{"formula": "CaLaNS", "sg": "R3m", "xc": "r2SCAN meta-GGA", "minimum lanthanum–nitrogen bond distance d_min [Å]": 2.50, "minimum calcium–nitrogen bond distance d_min [Å]": 2.74, "minimum calcium–sulfur bond distance d_min [Å]": 2.78}
{"formula": "C₂₀H₄₀CoN₄O₁₂", "sg": "P1̄, No. 2", "xc": "r²SCAN+rVV10", "minimum hydrogen–oxygen bond distance d_min [Å]": 0.97, "minimum hydrogen–carbon bond distance d_min [Å]": 1.08, "minimum carbon–oxygen bond distance d_min [Å]": 1.24, "minimum nitrogen–carbon bond distance d_min [Å]": 1.33, "NN C–C separation [Å]": 1.38, "minimum cobalt–oxygen bond distance d_min [Å]": 2.04}
{"formula": "PtTiZn₂", "sg": "F4̄3m, No. 216", "xc": "r2SCAN meta-GGA", "minimum platinum–zinc bond distance d_min [Å]": 2.66, "minimum titanium–platinum bond distance d_min [Å]": 2.66, "minimum titanium–zinc bond distance d_min [Å]": 2.66}
{"formula": "Sr2ScGaO5", "sg": "Cmc21", "xc": "r2SCAN meta-GGA", "minimum gallium–oxygen bond distance d_min [Å]": 1.81, "minimum scandium–oxygen bond distance d_min [Å]": 1.97, "minimum strontium–oxygen bond distance d_min [Å]": 2.51}
{"formula": "Mn₂Se₆SnTl₂", "sg": "C2/m, No. 12", "xc": "r²SCAN+rVV10", "minimum manganese–selenium bond distance d_min [Å]": 2.58, "minimum tin–selenium bond distance d_min [Å]": 2.70, "minimum thallium–selenium bond distance d_min [Å]": 3.18}
{"formula": "IrNiW", "sg": "Imm2, No. 44", "xc": "r2SCAN meta-GGA", "minimum tungsten–iridium bond distance d_min [Å]": 2.64, "minimum tungsten–nickel bond distance d_min [Å]": 2.65}
{"formula": "C₁₅H₂₀O₃", "sg": "Cc, No. 9", "xc": "r²SCAN+rVV10", "minimum carbon–hydrogen bond distance d_min [Å]": 1.08, "minimum carbon–oxygen bond distance d_min [Å]": 1.21, "NN C–C separation [Å]": 1.33}
{"formula": "AtF₈Tl₅", "sg": "I4̄, No. 82", "xc": "r2SCAN meta-GGA", "minimum astatine–fluorine bond distance d_min [Å]": 2.11, "minimum thallium–fluorine bond distance d_min [Å]": 2.47}
{"formula": "CaNi4Bi12", "sg": "Im-3", "xc": "r²SCAN+rVV10", "minimum nickel–bismuth bond distance d_min [Å]": 2.66, "minimum calcium–bismuth bond distance d_min [Å]": 3.54}
{"formula": "NiPd6Pt2", "sg": "C2/m", "xc": "r2SCAN meta-GGA", "minimum nickel–palladium bond distance d_min [Å]": 2.69, "NN Pd–Pd separation [Å]": 2.69, "NN Pt–Pt separation [Å]": 2.73}
{"formula": "Al₅Ca₂Zn₁₂", "sg": "R3̄m, No. 166", "xc": "r2SCAN meta-GGA", "NN Zn–Zn separation [Å]": 2.57, "minimum zinc–aluminum bond distance d_min [Å]": 2.59, "NN Al–Al separation [Å]": 2.61, "minimum calcium–aluminum bond distance d_min [Å]": 3.14}
{"formula": "Na3Cr3SiSe8", "sg": "R-3m", "xc": "r2SCAN meta-GGA", "minimum silicon–selenium bond distance d_min [Å]": 2.49, "minimum chromium–selenium bond distance d_min [Å]": 2.55, "minimum sodium–selenium bond distance d_min [Å]": 2.97}
{"formula": "MgMn₂O₈P₂", "sg": "C2/c, No. 15", "xc": "r²SCAN+U", "minimum phosphorus–oxygen bond distance d_min [Å]": 1.52, "minimum manganese–oxygen bond distance d_min [Å]": 2.02, "minimum magnesium–oxygen bond distance d_min [Å]": 2.08}
{"formula": "Ni2AgGa2", "sg": "P4/mbm", "xc": "r2SCAN meta-GGA", "minimum nickel–gallium bond distance d_min [Å]": 2.44, "NN Ag–Ag separation [Å]": 2.72}
{"formula": "AgGe₂Y₂", "sg": "P4/mbm, No. 127", "xc": "r2SCAN meta-GGA", "NN Ge–Ge separation [Å]": 2.52, "minimum silver–germanium bond distance d_min [Å]": 2.82, "minimum yttrium–germanium bond distance d_min [Å]": 2.92}
{"formula": "Al₅CoHf", "sg": "P4/mmm, No. 123", "xc": "r2SCAN meta-GGA", "minimum cobalt–aluminum bond distance d_min [Å]": 2.41, "NN Al–Al separation [Å]": 2.58, "minimum hafnium–aluminum bond distance d_min [Å]": 2.87}